Calculated properties

Compound; Symmetry; Case; Theory; Result
Mo₂W₃Nb₂; R3̄m, No. 166; neutral W vacancy (next to 1 Mo, 3 Nb and 4 W), 28-atom cell; HSE06; average DOS within approximately ±0.4 eV of the Fermi level 0.495 states/eV per atom
Sn₃Mg₄Ge₃O₁₆; P3m1, No. 156; neutral O vacancy (next to 3 Ge and 1 Mg), 26-atom cell, from the pure elements; PBEsol; formation energy 4.96 eV